Simulation summary

the aqueous equilibrium [Cu(CN)(H2O)3] + CN⁻ ⇌ [Cu(CN)2(H2O)2]⁻ + H2O, ligand, in any protonation state: cyanide by ωB97M-V/SMD//B3LYP-D4 with 12 explicit outer waters (remark: this method missed its lab check; the method's mean absolute error on like measurements is 2.5 log units) => base-10 logarithm of the binding constant K at 25 °C 12.0, standard Gibbs free energy of reaction at 25 °C -68.7 kJ/mol
aqueous complexation of [Ce(H₂O)₈]³⁺ with the dianion C₄H₄O₅²⁻ yielding [Ce(C₄H₄O₅)(H₂O)₆]⁺ plus 2 H₂O, ligand, in any protonation state: L-malate by PBE0-D3(BJ)/SMD//B3LYP-D4 with no outer waters (remark: the same calculation in ωB97M-V/SMD missed its lab check; the method's mean absolute error on like measurements is 10.0 log units) => base-10 logarithm of the binding constant K at 25 °C 13.2
aqueous-phase ligand substitution [Cu(H₂O)₆]²⁺ + C₆H₁₂NO₄⁻ → [Cu(C₆H₁₂NO₄)(H₂O)₂]⁺ + 4 H₂O, ligand, in any protonation state: bicinate by ωB97M-V/C-PCM//B3LYP-D4 with no outer waters (remark: the same calculation in ωB97M-V/SMD missed its lab check) => base-10 logarithm of the binding constant K at 25 °C 25.3
the aqueous equilibrium [Co(C3H4N2)(H2O)5]³⁺ + C3H4N2 ⇌ [Co(C3H4N2)2(H2O)4]³⁺ + H2O, ligand, in any protonation state: pyrazole by ωB97M-V/C-PCM//B3LYP-D4 with no outer waters (remark: the same calculation in ωB97M-V/SMD missed its lab check) => base-10 logarithm of the binding constant K at 25 °C 9.7
reaction [Ir(H₂O)₆]³⁺ + C₂H₂N₃⁻ ⇌ [Ir(C₂H₃N₃)(OH)(H₂O)₄]²⁺ + H₂O in aqueous solution, ligand, in any protonation state: 1,2,4-triazole by r²SCAN-D4/SMD//B3LYP-D4 with 12 explicit outer waters (remark: the same calculation in ωB97M-V/SMD missed its lab check; the method's mean absolute error on like measurements is 2.9 log units) => base-10 logarithm of the binding constant K at 25 °C 20.2
the aqueous equilibrium [Cu(H2O)6]²⁺ + C5H10NO2S⁻ ⇌ [Cu(C5H10NO2S)(H2O)3]⁺ + 3 H2O, ligand, in any protonation state: L-methioninate by ωB97M-V/C-PCM//B3LYP-D4 with no outer waters (remark: the same calculation in ωB97M-V/SMD missed its lab check) => base-10 logarithm of the binding constant K at 25 °C 24.2
the aqueous equilibrium [Ru(H2O)6]³⁺ + C6H18N4 ⇌ [Ru(C6H18N4)(H2O)2]³⁺ + 4 H2O, ligand, in any protonation state: triethylenetetramine by PBE0-D3(BJ)/SMD//B3LYP-D4 with no outer waters (remark: the same calculation in ωB97M-V/SMD missed its lab check; the method's mean absolute error on like measurements is 10.0 log units) => base-10 logarithm of the binding constant K at 25 °C 58.7
the aqueous equilibrium [Ce(H2O)8]³⁺ + C5H7NO4²⁻ ⇌ [Ce(C5H7NO4)(H2O)5]⁺ + 3 H2O, ligand, in any protonation state: L-glutamate by PBE0-D3(BJ)/SMD//B3LYP-D4 with 12 explicit outer waters (remark: the same calculation in ωB97M-V/SMD missed its lab check; the method's mean absolute error on like measurements is 3.3 log units) => base-10 logarithm of the binding constant K at 25 °C 10.7
[Bi(C₂H₈N₂)(H₂O)₅]³⁺ + C₂H₈N₂ ⇌ [Bi(C₂H₈N₂)₂(H₂O)₄]³⁺ + H₂O in water, ligand, in any protonation state: ethylenediamine by ωB97M-V/SMD//B3LYP-D4 with no outer waters (remark: this method missed its lab check; the method's mean absolute error on like measurements is 9.3 log units) => base-10 logarithm of the binding constant K at 25 °C 9.7, standard Gibbs free energy of reaction at 25 °C -55.1 kJ/mol
the aqueous equilibrium [HfCl2(H2O)5]²⁺ + Cl⁻ ⇌ [HfCl3(H2O)4]⁺ + H2O by ωB97M-V/SMD//B3LYP-D4 with 12 explicit outer waters plus a DLPNO-CCSD(T) correction found without them (remark: the same calculation in ωB97M-V/SMD missed its lab check; the method's mean absolute error on like measurements is 2.3 log units) => base-10 logarithm of the binding constant K at 25 °C -1.4
complexation equilibrium [Fe(H₂O)₆]²⁺ + I⁻ ⇌ [FeI(H₂O)₅]⁺ + H₂O in water by ωB97M-V/SMD//B3LYP-D4 with 12 explicit outer waters (remark: this method missed its lab check; the method's mean absolute error on like measurements is 2.5 log units) => base-10 logarithm of the binding constant K at 25 °C -1.5, standard Gibbs free energy of reaction at 25 °C 8.8 kJ/mol
reaction [Ni(C₆H₅N₃)(H₂O)₅]²⁺ + C₆H₅N₃ ⇌ [Ni(C₆H₅N₃)₂(H₂O)₄]²⁺ + H₂O in aqueous solution, ligand, in any protonation state: benzotriazole by ωB97M-V/C-PCM//B3LYP-D4 with no outer waters (remark: the same calculation in ωB97M-V/SMD missed its lab check) => base-10 logarithm of the binding constant K at 25 °C 3.7
reaction [Cu(C₆H₅N₃)(H₂O)₅]²⁺ + C₆H₅N₃ ⇌ [Cu(C₆H₅N₃)₂(H₂O)₄]²⁺ + H₂O in aqueous solution, ligand, in any protonation state: benzotriazole by r²SCAN-D4/SMD//B3LYP-D4 with 12 explicit outer waters (remark: the same calculation in ωB97M-V/SMD missed its lab check; the method's mean absolute error on like measurements is 2.9 log units) => base-10 logarithm of the binding constant K at 25 °C 3.8
complexation equilibrium [Sn(C₂H₄NO₂)(H₂O)₂]⁺ + C₂H₄NO₂⁻ ⇄ [Sn(C₂H₄NO₂)₂] + 2 H₂O in water, ligand, in any protonation state: glycinate by ωB97M-V/SMD//B3LYP-D4 with 12 explicit outer waters (remark: this method missed its lab check; the method's mean absolute error on like measurements is 2.5 log units) => base-10 logarithm of the binding constant K at 25 °C 5.2, standard Gibbs free energy of reaction at 25 °C -29.9 kJ/mol
complexation equilibrium [FeBr(H₂O)₅]²⁺ + Br⁻ ⇌ [FeBr₂(H₂O)₄]⁺ + H₂O in water by r²SCAN-D4/SMD//B3LYP-D4 with no outer waters (remark: the same calculation in ωB97M-V/SMD missed its lab check; the method's mean absolute error on like measurements is 10.1 log units) => base-10 logarithm of the binding constant K at 25 °C 10.8
aqueous equilibrium [Ce(H2O)8]³⁺ + H2NSO3⁻ ⇌ [Ce(H2NSO3)(H2O)8]²⁺, ligand, in any protonation state: sulfamate by LC-ωPBE-D3(BJ)/SMD//B3LYP-D4 with no outer waters (remark: the same calculation in ωB97M-V/SMD missed its lab check; the method's mean absolute error on like measurements is 10.4 log units) => base-10 logarithm of the binding constant K at 25 °C 0.8
displacement of 3 H₂O from [Zn(H₂O)₆]²⁺(aq) by C₄H₁₃N₃(aq) to form [Zn(C₄H₁₃N₃)(H₂O)₃]²⁺(aq), ligand, in any protonation state: diethylenetriamine by r²SCAN-D4/SMD//B3LYP-D4 with no outer waters (remark: the same calculation in ωB97M-V/SMD missed its lab check; the method's mean absolute error on like measurements is 10.1 log units) => base-10 logarithm of the binding constant K at 25 °C 17.1
complexation equilibrium [Mn(H₂O)₆]²⁺ + Br⁻ ⇌ [MnBr(H₂O)₅]⁺ + H₂O in water by PBE0-D3(BJ)/SMD//B3LYP-D4 with no outer waters (remark: the same calculation in ωB97M-V/SMD missed its lab check; the method's mean absolute error on like measurements is 10.0 log units) => base-10 logarithm of the binding constant K at 25 °C 7.0
the aqueous equilibrium [Rh(H2O)6]³⁺ + NH2OH ⇌ [Rh(NH2OH)(H2O)5]³⁺ + H2O, ligand, in any protonation state: hydroxylamine by ωB97M-V/SMD//B3LYP-D4 with 12 explicit outer waters plus a DLPNO-CCSD(T) correction found without them (remark: the same calculation in ωB97M-V/SMD missed its lab check; the method's mean absolute error on like measurements is 2.3 log units) => base-10 logarithm of the binding constant K at 25 °C 10.0
reaction [Cd(C₃H₄N₂)(H₂O)₅]²⁺ + C₃H₄N₂ ⇌ [Cd(C₃H₄N₂)₂(H₂O)₄]²⁺ + H₂O in aqueous solution, ligand, in any protonation state: pyrazole by ωB97M-V/SMD//B3LYP-D4 with 12 explicit outer waters (remark: this method missed its lab check; the method's mean absolute error on like measurements is 2.5 log units) => base-10 logarithm of the binding constant K at 25 °C 2.8, standard Gibbs free energy of reaction at 25 °C -16.2 kJ/mol
reaction of [Cu(NH₂OH)₂(H₂O)]⁺ with NH₂OH in water to give [Cu(NH₂OH)₃]⁺ and H₂O, ligand, in any protonation state: hydroxylamine by DLPNO-CCSD(T)/CBS//B3LYP-D4 plus ωB97M-V/SMD solvation with no outer waters (remark: the same calculation in ωB97M-V/SMD missed its lab check; the method's mean absolute error on like measurements is 9.5 log units) => base-10 logarithm of the binding constant K at 25 °C -0.1
aqueous complexation of [Ti(H₂O)₆]³⁺ with the dianion C₂O₄²⁻ yielding [Ti(C₂O₄)(H₂O)₄]⁺ plus 2 H₂O, ligand, in any protonation state: oxalate by LC-ωPBE-D3(BJ)/SMD//B3LYP-D4 with no outer waters (remark: the same calculation in ωB97M-V/SMD missed its lab check; the method's mean absolute error on like measurements is 10.4 log units) => base-10 logarithm of the binding constant K at 25 °C 23.9
the aqueous equilibrium [Ce(H2PO4)2(H2O)6]⁺ + H2PO4⁻ ⇌ [Ce(H2PO4)3(H2O)6], ligand, in any protonation state: phosphate by ωB97M-V/SMD//B3LYP-D4 with no outer waters (remark: this method missed its lab check; the method's mean absolute error on like measurements is 9.3 log units) => base-10 logarithm of the binding constant K at 25 °C 3.9, standard Gibbs free energy of reaction at 25 °C -22.5 kJ/mol
complexation equilibrium [Al(C₂H₄NO₂)₂(H₂O)₂]⁺ + C₂H₄NO₂⁻ ⇄ [Al(C₂H₄NO₂)₃] + 2 H₂O in water, ligand, in any protonation state: glycinate by ωB97M-V/C-PCM//B3LYP-D4 with no outer waters (remark: the same calculation in ωB97M-V/SMD missed its lab check) => base-10 logarithm of the binding constant K at 25 °C 20.0
the aqueous equilibrium [CeF2(H2O)7]²⁺ + F⁻ ⇌ [CeF3(H2O)5]⁺ + 2 H2O by LC-ωPBE-D3(BJ)/SMD//B3LYP-D4 with no outer waters (remark: the same calculation in ωB97M-V/SMD missed its lab check; the method's mean absolute error on like measurements is 10.4 log units) => base-10 logarithm of the binding constant K at 25 °C 26.1
aqueous-phase ligand substitution [Ba(H₂O)₉]²⁺ + C₅H₇O₂⁻ → [Ba(C₅H₇O₂)(H₂O)₇]⁺ + 2 H₂O, ligand, in any protonation state: acetylacetonate by PBE0-D3(BJ)/SMD//B3LYP-D4 with 12 explicit outer waters (remark: the same calculation in ωB97M-V/SMD missed its lab check; the method's mean absolute error on like measurements is 3.3 log units) => base-10 logarithm of the binding constant K at 25 °C 6.6
complex-formation step [Fe(C₂H₃O₂)₂(H₂O)₄]⁺ + C₂H₃O₂⁻ → [Fe(C₂H₃O₂)₃(H₂O)₃] + H₂O in aqueous medium, ligand, in any protonation state: acetate by ωB97M-V/C-PCM//B3LYP-D4 with no outer waters (remark: the same calculation in ωB97M-V/SMD missed its lab check) => base-10 logarithm of the binding constant K at 25 °C 14.9
displacement of 2 H₂O from [HfF₄(H₂O)₄] by F⁻ to yield [HfF₅(H₂O)₂]⁻ in water by ωB97M-V/C-PCM//B3LYP-D4 with no outer waters (remark: the same calculation in ωB97M-V/SMD missed its lab check) => base-10 logarithm of the binding constant K at 25 °C 20.5
complex-formation equilibrium Co(C₃H₂O₄)(H₂O)₄⁺ + C₃H₂O₄²⁻ = Co(C₃H₂O₄)₂(H₂O)₂⁻ + 2 H₂O in aqueous medium, ligand, in any protonation state: malonate by LC-ωPBE-D3(BJ)/SMD//B3LYP-D4 with no outer waters (remark: the same calculation in ωB97M-V/SMD missed its lab check; the method's mean absolute error on like measurements is 10.4 log units) => base-10 logarithm of the binding constant K at 25 °C 22.3
the aqueous equilibrium [Hg(C3H4N2)(H2O)5]²⁺ + C3H4N2 ⇌ [Hg(C3H4N2)2(H2O)2]²⁺ + 3 H2O, ligand, in any protonation state: imidazole by DLPNO-CCSD(T)/CBS//B3LYP-D4 plus ωB97M-V/SMD solvation with no outer waters (remark: the same calculation in ωB97M-V/SMD missed its lab check; the method's mean absolute error on like measurements is 9.5 log units) => base-10 logarithm of the binding constant K at 25 °C 14.9
aqueous complexation of [Ga(H₂O)₆]³⁺ with the dianion C₇H₄O₃²⁻ yielding [Ga(C₇H₄O₃)(H₂O)₄]⁺ plus 2 H₂O, ligand, in any protonation state: salicylate by LC-ωPBE-D3(BJ)/SMD//B3LYP-D4 with no outer waters (remark: the same calculation in ωB97M-V/SMD missed its lab check; the method's mean absolute error on like measurements is 10.4 log units) => base-10 logarithm of the binding constant K at 25 °C 34.9
anation of [Au(H₂O)₂]⁺ by Br⁻ to yield [AuBr(H₂O)] and H₂O in aqueous medium by r²SCAN-D4/SMD//B3LYP-D4 with 12 explicit outer waters (remark: the same calculation in ωB97M-V/SMD missed its lab check; the method's mean absolute error on like measurements is 2.9 log units) => base-10 logarithm of the binding constant K at 25 °C 9.2